First-principles data

Compound & Symmetry & Case & Theory & Remark & Result \\
\hline
InGaZnO4 & P2/m & N on O's site next to a vacancy of O, with its cations ordered, in its lowest form at each charge & HSE06 hybrid DFT & its two charges lie on unlike sites or axes; not checked against measurements & ε(+1/-1) − E$_v$ 2.89 eV; pressure coefficient of ε(+1/-1) − E$_V$ -20 meV/GPa; pressure dependence of the (+1/-1) level depth below E$_C$, d(E$_C$ − E$_T$)/dP 43 meV/GPa \\
m-hafnium(IV) oxide & - & $\mathrm{Ar_{i}}$ center & DD-RSH-CAM & the carriers may be the host's own; a lower state may be missing; this method missed its lab check & ε(+2/0) − E$_v$ 2.35 eV; E$_c$ − ε(+2/0) 4.43 eV; acceptor ionization energy (0/-1) 6.21 eV; E$_c$ − ε(0/-1) 0.57 eV \\
interstitial O inside the layer in free-standing monolayer 2H-MoS2 & - & - & dielectric-dependent range-separated hybrid r2SCAN & the same atoms are lower as another defect; a charge is only barely stable; such values missed their lab check & acceptor ionization energy (0/-1) 2.73 eV; E$_c$ − ε(0/-1) 0.02 eV; position of the 0/-1 defect transition level relative to E$_{vac}$ -3.93 eV \\
β-trisilicon tetranitride & - & $\mathrm{Rh_{Si}}$ center, overall spin moment 0 μB when the defect charge is -3, 1 μB when it is -4 & r2SCAN meta-GGA & one charge is never the lowest (negative U); the spin is unsure; an unsure charge correction; this method missed its lab check & ε(-3/-4) − E$_v$ 3.91 eV; E$_c$ − ε(-3/-4) 1.08 eV \\